DFT results

formula  space group  case  theory  remark  density of states within about 0.2 eV of the Fermi energy [states/eV per atom]
(100)-oriented monoclinic Ti₂GeSi₃ surface  No. 5  6.4 Å thick layer  DFT (PBE)  -  0.658
(0001)-oriented rhombohedral antimony surface  -  11.1 Å thick layer  DFT (PBE)  doubtful  0.082